PBEsol predicts that monoclinic KRb3Na2Ir2Br12 (space group Cm, #8) has a mean distance from Rb to its 9 nearest neighbours of 3.599 Å and a mean distance from K to its 9 nearest neighbours of 3.547 Å.

HSE06 gives orthorhombic CsRbCaH4 (space group Cmcm, #63) a mean distance from Rb to its 9 nearest neighbours of 3.178 Å.